DFT results

Compound  Symmetry  Case  Method  Remark  Result
cubic Ga2OSZr6  Fm-3m  -  TM  doubtful: it includes the strain energy of another functional's geometry  ΔE_f -0.92 eV atom⁻¹
monoclinic C8H6Se2  P2_1/c  -  B1WC  -  theoretical band gap 3.39 eV
WNi4  I4/m  -1.2% uniaxial strain along [110]  PBEsol  -  density of states N(E) averaged over approximately E_F ± 0.2 eV 0.932 states/eV per atom; E_strained − E_unstrained 1.362 meV per atom; longitudinal stress in uniaxial tension (+) or compression (−) -2.949 GPa
monoclinic Ag2NiPbO4 (silver nickel lead oxide)  P2/m  -  PBEsol  not the ground state  net spin moment 0.24 μ_B/atom
monoclinic intermetallic Co5Pd2Ni5  C2/m  -  PBEsol  -  theoretical band gap 0.00 eV
monoclinic intermetallic Co4PdPt  Cm  NM calculation  PBEsol  -  theoretical band gap 0.00 eV
cubic Co2AlSi (cobalt aluminum silicide)  Fm-3m  AFM, alternating (001) planes  rVV10  -  volume per atom 11.1 A^3/atom
cubic Sr2RuAlO6 (strontium ruthenium aluminum oxide)  Fm-3m  -  PBEsol+SOC  not the ground state  density of states N(E) averaged over approximately E_F ± 0.2 eV 0.316 states/eV per atom; maximum atom-resolved spin moment 1.542 μB; highest atom-resolved orbital moment m_L in absolute value 0.031 μB